DFT results

[DFT-PBE] HLi4N in I41/a, no. 88, biaxially strained by +1% in the (100) plane: theoretical smallest direct gap = 2.309 eV
[DFT-PBEsol] ScCl3, sheet: theoretical smallest direct gap = 3.889 eV